Within rev-vdW-DF2, 4-hydroxypent-3-en-2-one adsorbed on the bare Nb(110) surface (adsorbed as the whole molecule, 0.81 per square nanometre) (remark: at best metastable, as a reacted form is lower in r2SCAN+rVV10) is found to have a shortest C-Nb bond length between adsorbate and surface of 2.27 Å.